Calculated properties

Calculations on Ca2MgPd5Ga2 in P4/mbm with r2SCAN yield a number of electrons in occupied 4d states per Pd atom of 9.5, a mean energy of the filled palladium 4d states measured from the Fermi level of -3.25 eV, a number of electrons in occupied 4s states per Ga atom of 1.3, a mean energy of the filled gallium 4s states measured from the Fermi level of -6.97 eV, a number of electrons in occupied 4p states per Ga atom of 2.4 and a mean energy of the filled gallium 4p states measured from the Fermi level of -3.27 eV.

Calculations on Mg2Ni6N in Fm-3m with r2SCAN yield a number of electrons in occupied 3d states per Ni atom of 8.9, a mean energy of the filled nickel 3d states measured from the Fermi level of -2.07 eV, a number of electrons in occupied 2p states per N atom of 4.3 and a mean energy of the filled nitrogen 2p states measured from the Fermi level of -7.34 eV.

Calculations on Sr2Zn3AlGe4 in P-4m2 with r2SCAN yield a number of electrons in occupied 4p states per Ge atom of 3.7 and a mean energy of the filled germanium 4p states measured from the Fermi level of -3.12 eV.

Calculations on CuAu4Zn5 in P4/mmm with r2SCAN yield a number of electrons in occupied 3d states per Cu atom of 9.8, a mean energy of the filled copper 3d states measured from the Fermi level of -3.34 eV, a number of electrons in occupied 5d states per Au atom of 9.8, a mean energy of the filled gold 5d states measured from the Fermi level of -5.16 eV, a number of electrons in occupied 3d states per Zn atom of 10 and a mean energy of the filled zinc 3d states measured from the Fermi level of -7.89 eV.

With r2SCAN, we obtain for CeGdS3 in Pnma a number of electrons in occupied 3p states per S atom of 4.6 and a barycentre of the filled part of the S 3p band referenced to the valence band edge Ev of -3.06 eV.

With r2SCAN, we obtain for PuNiAs in P6_3/mmc a number of electrons in occupied 6d states per Pu atom of 2.4, a number of electrons in occupied 5f states per Pu atom of 5.4, a mean energy of the filled plutonium 5f states measured from the Fermi level of -1.19 eV, a number of electrons in occupied 3d states per Ni atom of 8.9, a mean energy of the filled nickel 3d states measured from the Fermi level of -2.02 eV and a number of electrons in occupied 4s states per As atom of 1.4.

Calculations on Ag3TaSe2S2 in Cmm2 with r²SCAN+rVV10 yield a number of electrons in occupied 4d states per Ag atom of 9.7, a barycentre of the filled part of the Ag 4d band referenced to the valence band edge Ev of -3.85 eV, a number of electrons in occupied 5d states per Ta atom of 3.9, a number of electrons in occupied 4p states per Se atom of 4.6, a barycentre of the filled part of the Se 4p band referenced to the valence band edge Ev of -2.83 eV and a number of electrons in occupied 3p states per S atom of 4.7.

With r2SCAN, we obtain for SrY3 in P-6m2 a number of electrons in occupied 4d states per Y atom of 2.0 and a mean energy of the filled yttrium 4d states measured from the Fermi level of -0.83 eV.